DFT results

## orthorhombic C2H3ClCuN in Pnma
r2SCAN+rVV10 results
distance to the next valence band: 0.00 eV

## cubic VCr2Mn in F-43m
r2SCAN results
mean Bader basin volume (V): 11.5 Å³
mean Bader basin volume (Cr): 13.2 Å³
mean Bader basin volume (Mn): 14.5 Å³

## tetragonal PuNi2Si2 in I4/mmm
r2SCAN results
interband ε2 (0.5 eV): 36
interband ε2 (0.75 eV): 54
interband ε2 (1 eV): 32
interband ε2 (1.25 eV): 28
interband ε2 (1.5 eV): 19
interband ε2 (2 eV): 10

## orthorhombic ScZr2Ru in Imm2
r2SCAN results
colour CIELAB (L*): 79
colour CIELAB (a*): 0.00
colour CIELAB (b*): 4
colour CIELAB (C*): 4

## Sc12Co5In in Immm
r2SCAN results
electrons per atom (filled shells, In 5p): 3.1
band centre from the Fermi level (filled shells, In 5p): -1.70 eV

## tetragonal Sc3CuAu2 in P4/mmm
r2SCAN results
absorption of a small sphere in water (400 to 700 nm): 26 μm²/μm³
absorption of a small sphere in water (700 to 1350 nm): 8.9 μm²/μm³

## monoclinic Y2ZnPdO6 in P21/c
r2SCAN results
field gradient Vzz (Y): -8.29 ×10²¹ V/m²
field gradient's asymmetry (Y): 0.49
field gradient Vzz (Zn): -1.60 ×10²¹ V/m²
field gradient's asymmetry (Zn): 0.87
quadrupole coupling size (Zn): 4.72 MHz
highest NQR line (Zn): 1.27 MHz

## tetragonal Mn3Pd12In in P4/mmm
r2SCAN results
nearest neighbours (Mn–Pd): 2.75 Å
nearest neighbours (Pd–Pd): 2.75 Å
nearest neighbours (Pd–In): 2.77 Å

## orthorhombic Rh2Zn5 in Pbam
r2SCAN results
unscreened plasma energy of free electrons: 4.62 eV
least unscreened plasma energy over polarisations: 2.89 eV
lowest plasmon: 14.07 eV
sunlight absorbed by an opaque piece: 46 %
daylight through a 10 nm film: 32 %
width of hyperbolic range: 0.14 eV

## tetragonal SrTaIr2Al in I-4m2
r2SCAN results
reflectance (450 nm): 48 %
reflectance (550 nm): 47 %
reflectance (633 nm): 47 %
reflectance (650 nm): 45 %

## Na3Ac2UTe6 in C2/m
r2SCAN+rVV10 results
nearest neighbours (U–Te): 3.20 Å
nearest neighbours (Na–Te): 3.24 Å
nearest neighbours (Ac–Te): 3.30 Å

## tetragonal SrMg2InSi in I4mm
r2SCAN results
states at the Fermi level: 0.23 per eV per atom